| Formula | Symmetry | Theory | Computed offset of the absorption onset above the band gap [eV] | Absorption threshold for vertical transitions at α = 10 μm⁻¹ [eV] | Optical absorption coefficient for vertical transitions at a wavelength of 589 nm [per μm] | Photovoltaic efficiency limit of a 0.5 μm film from direct optical transitions [%] |
|---|---|---|---|---|---|---|
| KYTeSe | R3m | r2SCAN+rVV10 shifted to the HSE06 gap | 0.95 | 3.12 | 0.00 | 2.6 |
| Cs6PbS4 | P63mc | r2SCAN+rVV10 shifted to the HSE06 gap | 0.01 | 3.47 | 0.00 | 11.9 |
| Na<sub>2</sub>RuO<sub>4</sub> | P2<sub>1</sub>/c | r2SCAN shifted to the HSE06 gap | 0.06 | 2.76 | 0.00 | 10.7 |
| YAuSnSeS<sub>2</sub> | Cmcm | r2SCAN+rVV10 shifted to the HSE06 gap | 0.87 | 2.10 | 11 | 13.1 |
| orthorhombic SnS | Pnma | r2SCAN+rVV10 shifted to the HSE06 gap | 0.38 | 2.10 | 10 | 21.5 |
| ZnAlON | Pmc21 | r2SCAN shifted to the HSE06 gap | 0.37 | 4.60 | 0.00 | 4.9 |
| RaGaSnH | P3m1 | r2SCAN+rVV10 shifted to the HSE06 gap | 0.03 | 1.34 | 19 | 22.4 |
| NpGeBr6 | C2/m | r2SCAN+rVV10 shifted to the HSE06 gap | 0.12 | 2.83 | 1.7 | 18.8 |